DFT results

| Compound | Symmetry | Theory | Lattice constant a [Å] | Lattice constant c [Å] | Density [g/cm³] | Mean distance to the nearest neighbour [Å] | Shortest distance between two atoms [Å] |
|---|---|---|---|---|---|---|---|
| tetragonal CoFe$_{2}$ | I4/mmm, no. 139 | DFT (r2SCAN) | 2.830 | 8.626 | 8.203 | 2.447 | 2.447 |